{"formula": "trigonal LaPt2ZnGa2", "sg": "P-3m1, #164", "xc": "r²SCAN", "avg. Bader vol. (La) [Å^3]": 21.8, "avg. Bader vol. (Pt) [Å^3]": 25.0, "avg. Bader vol. (Zn) [Å^3]": 12.7, "avg. Bader vol. (Ga) [Å^3]": 14.8}
{"formula": "monoclinic Sc8Ni2Al", "sg": "C2/m, #12", "xc": "r²SCAN", "avg. Bader vol. (Sc) [Å^3]": 17.3, "avg. Bader vol. (Ni) [Å^3]": 28.6, "avg. Bader vol. (Al) [Å^3]": 36.0}